tetragonal thallium gallium selenide TlGaSe$_{2}$ (space group #140) by r2SCAN+rVV10 -> bulk modulus 35 GPa
WCoBe (space group Imma) by DFT (r2SCAN) -> bulk modulus 241 GPa
monoclinic LaCF (space group #12) by r2SCAN+rVV10 -> bulk modulus 96 GPa
CuSbTeSe (space group P3m1) by r2SCAN+rVV10 -> bulk modulus 64 GPa
trigonal Ni$_{4}$Co$_{3}$V$_{9}$B$_{18}$N$_{18}$Cl$_{32}$ (space group #156) by r2SCAN+rVV10 -> bulk modulus 54 GPa
monoclinic Br$_{2}$O$_{5}$ (space group #14) by r2SCAN+rVV10 -> bulk modulus 17 GPa
LiCa2CuSeS2 (space group R3m) by DFT (r2SCAN) -> bulk modulus 61 GPa
triclinic holmium chromium oxide Ho$_{2}$Cr$_{2}$O$_{7}$ (space group #1) by r2SCAN+U -> bulk modulus 174 GPa
tetragonal Fe-Co compound Fe$_{9}$Co$_{4}$ (space group #87) by DFT (r2SCAN) -> bulk modulus 193 GPa
rhombohedral strontium scandium zirconium oxide Sr$_{7}$Sc$_{6}$ZrO$_{18}$ (space group #148) by DFT (r2SCAN) -> bulk modulus 122 GPa
orthorhombic Mg$_{4}$Fe$_{4}$Co$_{2}$AlGe$_{6}$ (space group #35) by DFT (r2SCAN) -> bulk modulus 83 GPa
Pd6Cu7 (space group P63/mmc) by DFT (r2SCAN) -> bulk modulus 172 GPa
tetragonal rubidium iron telluride RbFeTe$_{2}$ (space group #119) by DFT (r2SCAN) -> bulk modulus 26 GPa
cubic ordered BaZr$_{0.5}$Ti$_{0.5}$O$_{3}$ (space group #225) by DFT (r2SCAN) -> bulk modulus 172 GPa
tetragonal YCuOSe (space group #129) by DFT (r2SCAN) -> bulk modulus 91 GPa
monoclinic CsAgFeCrV$_{2}$O$_{9}$ (space group #11) by DFT (r2SCAN) -> bulk modulus 52 GPa
PrB2O4Cl (space group P-1) by r2SCAN+rVV10 -> bulk modulus 87 GPa
tetragonal iron zirconium oxide Fe$_{13}$Zr$_{2}$O$_{20}$ (space group #82) by DFT (r2SCAN) -> bulk modulus 182 GPa
orthorhombic manganese platinum silicide Mn$_{4}$Pt$_{2}$Si (space group #47) by DFT (r2SCAN) -> bulk modulus 126 GPa
monoclinic calcium iron oxide Ca$_{5}$Fe$_{6}$O$_{14}$ (space group #8) by DFT (r2SCAN) -> bulk modulus 86 GPa
rhombohedral barium manganese fluoride BaMnF$_{6}$ (space group #166) by r2SCAN+U -> bulk modulus 60 GPa
Ga4As3N (space group P-43m) by DFT (r2SCAN) -> bulk modulus 88 GPa
Zr5N6 (space group Cmcm) by DFT (r2SCAN) -> bulk modulus 233 GPa
cubic nickel oxide NiO (space group #225) by r2SCAN+U -> bulk modulus 213 GPa; vs measured: bulk modulus = 199 GPa (bunsenite, isothermal, XRD compression)